Simulation summary

The (10$\bar{1}$0) face of Mn$_3$CdTe$_4$ [P$\bar{3}$m1] (3.7-Å-thick slab) was studied in RPBE (remark: not the ground state), where its work function equals 4.3 eV. Within DFT (PBEsol), the (001) surface of W2MoSi6 [C222] (6.6 Å film) is found to have a work function of 4.4 eV. Measurements on Ag (phase not stated) find a work function of 4.26 eV (polycrystal, not well substantiated, photoelectric). Within PBE+D2, the (0001) surface of 4H-Ag [P63/mmc] (4.7 Å film) is found to have a work function of 4.4 eV. Silicon replacing antimony (site 1 of 2) in a sheet of GST-124 (1 out of 8) was studied in DFT (r2SCAN) (remark: doubtful), where its work function equals 5.1 eV. The (110) face of PbNa [P4/mmm] (4.8-Å-thick slab) was studied in DFT (PBEsol), where its work function equals 3.3 eV. The (100) face of ordered FeSe$_{0.5}$Te$_{0.5}$ [Pmmn] (5.8-Å-thick slab) was studied in vdW-DF-cx, where its work function equals 4.5 eV. Within DFT (PBEsol), the (100) face of ZnPdMgCa$_2$ [Imm2] (8.7-Å-thick slab) is found to have a work function of 3.3 eV. Within DFT (PBEsol), the (11$\bar{2}$0) face of molybdenum monophosphide [P$\bar{6}$m2] (9.6-Å-thick slab) is found to have a work function of 4.6 eV. Measurements on PtSi (Pnma) find a work function of 4.97 eV. The (001) face of MnP-type platinum monosilicide (11.8-Å-thick slab) was studied in optB88-vdW, where its work function equals 4.9 eV. Within HSEsol, the (0001) face of Sn$_2$W [P6$_2$22] (10.0-Å-thick slab) (remark: doubtful: the k-mesh, or the interpolation on it, may be too coarse) is found to have a work function of 4.2 eV. The (001) face of Zn$_2$As$_3$I [C2/c] (15.4-Å-thick slab) was studied in DFT (PBE), where its work function equals 4.7 eV. Within BLYP, a 2D form of HfSeTe (remark: doubtful) is found to have a work function of 4.4 eV. Within DFT (LDA), a (001)-oriented film of ReW$_2$ (~13 Å slab cut parallel to {110} of the cubic parent structure, with V occupying the outermost W sites) is found to have a work function of 4.7 eV. Within DFT (LDA), the (100) face of ordered MoAs$_{0.5}$P$_{0.5}$ [Pmn2$_1$] (6.6-Å-thick slab) is found to have a work function of 4.5 eV. The (0001) face of β-tritin tetranitride (5.2-Å-thick slab) was studied in PBE+D3(BJ), where its work function equals 5.5 eV. The (10$\bar{1}$0) face of niggliite (SnPt) (3.6-Å-thick slab) was studied in optB88-vdW, where its work function equals 4.5 eV.